Computed values

* hexagonal TaSiC$_2$ [P6$_3$mc, hexagonal], neutral native silicon interstitial (Si$_\text{i}$), 32-atom cell, chemical potentials of the pure elements: DFT (PBEsol) formation energy 1.58 eV
* Sn$_3$SSe$_5$, neutral vacancy on the selenium sublattice (V$_\text{Se}$) (site 1 of 5) in a sheet, 27-atom cell, chemical potentials of the pure elements: DFT (PBEsol) formation energy 1.25 eV
* antifluorite Na$_2$S, neutral vacancy on the sodium sublattice (V$_\text{Na}$), S-rich environment, 48 atoms per supercell: PBE+D3(BJ) (remark: doubtful: it includes the strain energy of another functional's geometry) formation energy 1.42 eV
* GeSi3O8 [P-4], neutral O vacancy (next to 1 Ge and 1 Si), 24-atom cell, from the pure elements: DFT (PBE) (remark: doubtful: it includes the strain energy of another functional's geometry) formation energy 3.45 eV
* monoclinic TiHfO$_4$ [P2$_1$, monoclinic], neutral hafnium-on-titanium antisite defect (Hf$_\text{Ti}$), 24-atom cell, chemical potentials of the pure elements: MACE-MPA-0+D3(BJ) (machine-learned potential) formation energy -1.82 eV
* hexagonal Pt$_4$MgLi [P-6, hexagonal], neutral platinum-on-magnesium antisite defect (Pt$_\text{Mg}$), 36-atom cell, chemical potentials of the pure elements: PET-OMAD-S (machine-learned potential) formation energy 1.61 eV
* tetragonal GePb$_2$ [I-4m2, tetragonal], neutral vacancy on the lead sublattice (V$_\text{Pb}$) (next to 4 Ge), Pb-rich environment, 30 atoms per supercell: PET-OMat-S (machine-learned potential) formation energy 0.62 eV
* tetragonal TiBaO$_3$, neutral vacancy on the titanium sublattice (V$_\text{Ti}$), 40-atom cell, chemical potentials of the pure elements: DFT (PBEsol) formation energy 14.49 eV
* rhombohedral InScN$_2$ [R-3m, rhombohedral], neutral scandium-on-indium antisite defect (Sc$_\text{In}$), 28-atom cell, chemical potentials of the pure elements: DFT (LDA) (remark: doubtful: it includes the strain energy of another functional's geometry) formation energy -4.52 eV
* Sn4S5Se3 [R3m], neutral Se-on-S antisite (site 2 of 3), 24-atom cell, from the pure elements: MACE-MPA-0 (machine-learned potential) formation energy 0.10 eV
* 3R-InCuO$_2$, neutral copper-on-indium antisite defect (Cu$_\text{In}$), 28-atom cell, chemical potentials of the pure elements: PET-OMat-S (machine-learned potential) formation energy 2.95 eV
* L10 GaTi [P4/mmm, tetragonal], neutral interstitial oxygen (O$_\text{i}$), Ga-rich environment, 32 atoms per supercell: DFT (PBEsol) formation energy -2.80 eV